Calculated properties

HSE06 run on Hf2WN3 [Immm] (remark: without LO-TO splitting) finished: top optical phonon = 569 cm⁻¹
PBEsol run on CsNaPdH2 [R3m] (remark: without LO-TO splitting) finished: top optical phonon = 1863 cm⁻¹
LDA run on PbCaF4 [I41/amd] (remark: without LO-TO splitting) finished: top optical phonon = 379 cm⁻¹
PET-MAD-S 1.6 (machine-learned potential) run on ordered Ga0.6Al0.4P0.4Sb0.6 [R3m, no. 160] (remark: without LO-TO splitting) finished: top optical phonon = 428 cm⁻¹
HSE06 run on Rh2ZnSi [P4/mmm] (remark: without LO-TO splitting) finished: top optical phonon = 387 cm⁻¹
SevenNet-l3i5+D3(BJ) (machine-learned potential) run on InAlS3 [Cmc21] (remark: without LO-TO splitting) finished: top optical phonon = 457 cm⁻¹
PBEsol run on ZnGePAs [R3m] (remark: without LO-TO splitting) finished: top optical phonon = 367 cm⁻¹
SevenNet-l3i5 (machine-learned potential) run on anti-ThCr2Si2-type La2BiO2, -1.6% biaxial strain in the (001) plane (remark: without LO-TO splitting) finished: top optical phonon = 422 cm⁻¹
PET-OMat-S+D3(BJ) (machine-learned potential) run on K3Cu3P2 [R-3m, no. 166] (remark: without LO-TO splitting) finished: top optical phonon = 377 cm⁻¹
r²SCAN run on GeSi7C2 [R3m], -2% biaxial strain in the (0001) plane (remark: without LO-TO splitting) finished: top optical phonon = 761 cm⁻¹
HSE06 run on β-PtO2 [Pnnm], -3% uniaxial strain along [001] (remark: without LO-TO splitting) finished: top optical phonon = 778 cm⁻¹ [observed: unstrained PtO2 (α, P-3m1): highest zone-centre phonon = 560 cm⁻¹ (Eg, highest of Raman-active modes only, Raman scattering)]
PBEsol run on La2AuAl7 [P-4m2] (remark: without LO-TO splitting) finished: top optical phonon = 396 cm⁻¹
SevenNet-l3i5 (machine-learned potential) run on MgNbRuNi [F-43m, no. 216] (remark: without LO-TO splitting) finished: top optical phonon = 313 cm⁻¹
PET-OMat-S+D3(BJ) (machine-learned potential) run on MgGeAs2 [I-42d], at 1.5 GPa (remark: without LO-TO splitting) finished: top optical phonon = 308 cm⁻¹
PBEsol run on BaTiAs2 [P6_3/mmc, no. 194] (remark: without LO-TO splitting) finished: top optical phonon = 253 cm⁻¹
PET-OMat-S (machine-learned potential) run on ordered GaP0.2As0.4Sb0.4 [Imm2, no. 44], on the lattice of In5PAs2Sb2 (remark: without LO-TO splitting) finished: top optical phonon = 241 cm⁻¹